Calculated properties

restructured bare (001) surface of monoclinic ZrO2 following uptake of 8.4 HCl per nm², 1.07 nm^2 surface supercell; r2SCAN+rVV10 (remark: a rebuilt layer, which a real surface needn't reach; from a provisional projection); initial-state average ICOHP of the back bonds to Zr left unbroken, for surface O that gains 1 added H neighbors: -5.83 eV; post-modification mean ICOHP of surviving back bonds to Zr at surface O bonded to 1 added H: -4.14 eV